DFT results

Within r²SCAN, monoclinic Sc4CSe in C2/c, monoclinic is found to have a net magnetic moment μ of 0.0 Bohr magnetons per atom.
orthorhombic GdCoO3 in Pnma, orthorhombic was studied in r2SCAN+U, where its net magnetic moment μ equals 0.7 Bohr magnetons per atom.
NpPtGa5 in P4/mmm was studied in r²SCAN, where its net magnetic moment μ equals 0.0 Bohr magnetons per atom.
monoclinic Tl3Sc2PaS6 in C2/m, monoclinic was studied in r2SCAN+rVV10, where its net magnetic moment μ equals 0.1 Bohr magnetons per atom.
Within r²SCAN, hexagonal LaAuSi in P-6m2, hexagonal is found to have a net magnetic moment μ of 0.0 Bohr magnetons per atom.
hexagonal Hf3Ti2Sb3 in P6_3/mcm, hexagonal was studied in r²SCAN, where its net magnetic moment μ equals 0.0 Bohr magnetons per atom.
Within r²SCAN, tetragonal ZnMnGa4S8 in P-4, tetragonal is found to have a net magnetic moment μ of 0.0 Bohr magnetons per atom.
tetragonal Nb3Ru4Al in P4/mmm, tetragonal was studied in r²SCAN, where its net magnetic moment μ equals 0.1 Bohr magnetons per atom.